Task: estimate the r2SCAN+rVV10 result for the (001) facet of YNi4Sn6 (space group No. 121) (13.9 Å thick).
Answer: surface energy 0.75 J/m2

Q: What does HSEsol give for the (100) facet of GdPt2Si2 (space group No. 129) (8.3 Å thick) (remark: doubtful: it includes the strain energy of another functional's geometry)?
A: The surface energy is 1.57 J/m2.